{"compound": "Ba3Ge2Se7", "space_group": "P21/c", "system": "K-for-Ba substitution", "method": "derived from HSE06, and from the study of a defect (r²SCAN+rVV10, against HSE06's band edges, with one trapped carrier's self-interaction removed)", "energy separation between the dopant's acceptor level and the closer band edge [eV]": 0.50}
{"compound": "δ-GaSe", "space_group": "P63mc", "system": "Zn on Ga's site", "method": "derived from HSE06 and from a hydrogen-like model (on r²SCAN+rVV10's band mass)", "energy separation between the dopant's acceptor level and the closer band edge [eV]": 0.06}
{"compound": "MgBe2S3", "space_group": "Cc", "system": "Li-for-Be substitution", "method": "derived from HSE06, and from the study of a defect (r²SCAN, against HSE06's band edges, with one trapped carrier's self-interaction removed)", "energy separation between the dopant's acceptor level and the closer band edge [eV]": 0.84}
{"compound": "Ba3Ge2S7", "space_group": "P21/c", "system": "K-for-Ba substitution", "method": "derived from HSE06, and from the study of a defect (r²SCAN+rVV10, against HSE06's band edges)", "energy separation between the dopant's acceptor level and the closer band edge [eV]": 0.75}